DFT results

## Ga2AlInAs3Sb (No. 25)
PBE+D3(BJ) results
remark: doubtful: it includes the strain energy of another functional's geometry
energy relative to the composition-weighted average of Ga2Al2As3Sb and Ga2In2As3Sb in their Pmm2 forms: -0.683 meV per atom